| crystal | space group | system | functional | E<sub>vac</sub> − E<sub>VBM</sub> [eV] |
|---|---|---|---|---|
| TaHfTh2ON5(010) surface | Pc | - | r²SCAN | 5.0 |
| F<sub>6</sub>SiSn (01-12) | R-3 | - | r²SCAN+rVV10 | 8.0 |
| double perovskite FeO<sub>6</sub>Sr<sub>2</sub>W (010) | - | - | r²SCAN | 3.8 |
| CaPb2S3 | C2/m | (10-1) surface | r²SCAN+rVV10 | 4.6 |